Computed values

NaBiO3 (0001) grown on AlN (11-20) by r²SCAN+rVV10 => work of separation 1.20 J/m², shortest distance across 1.78 Å, interface dipole -1.82 eV
PbZr0.25Ti0.75O3/SrZr0.25Ti0.75O3 on PbZr0.25Ti0.75O3(001) by a dielectric-dependent hybrid + spin-orbit coupling (remark: this method failed a lab check: barrier for electrons) => electron barrier from the first layer into the second 0.172 eV
Cu2ZnGeS4 (001) grown on Mg3P2 (100) by r²SCAN+rVV10 => work of separation 0.745 J/m², shortest distance across 2.21 Å, interface dipole 0.138 eV
tetragonal ZrCuSiAs (P4/nmm) by r²SCAN => magnetic moment 0.00 μB per atom
Fm-3m PbSe(111) on R-3m GeSb2Te4(0001) by r²SCAN+rVV10 => work of separation 0.354 J/m², shortest distance across 3.46 Å, interface dipole -0.217 eV
orthorhombic Y3MnC3 (Cmcm) by r²SCAN => volume 16.0 Å³ per atom
trigonal Ge3Te2Se (P-3m1) by an estimate of the branch point (r²SCAN+rVV10) => height of the branch point above the valence-band top -0.63 eV
cubic PbTiO3 (100) grown on cubic ZnS (100) by r²SCAN+rVV10 => work of separation 1.10 J/m², shortest distance across 1.95 Å, interface dipole -0.0422 eV
P-3m1 TiTe2(0001) on Fm-3m TiC(100) by r²SCAN+rVV10 => work of separation 0.483 J/m², shortest distance across 3.13 Å, contact potential 0.284 eV
SiTe2 (0001) on a SiC (110) (F-43m) substrate by r²SCAN+rVV10 with HSE06 band edges (remark: this method failed a lab check: a barrier's change between two metals on one substrate) => electron barrier 0.678 eV, hole barrier 1.55 eV
Sr3Fe2O5Br2 (2L) by r²SCAN+rVV10 (remark: this method failed a lab check: normal stiffness) => normal stiffness 35.9 GPa/nm
La2GeI2 (0001)/As2Te3 (001) by r²SCAN+rVV10 with HSE06 band edges => valence offset (film less substrate) -0.251 eV, conduction offset (film less substrate) -0.280 eV